crystal	space group	theory	directionally averaged hole effective mass (harmonic mean) [mₑ]
ordered Sc₀.₈Ga₀.₂N	C2/m	WC	0.430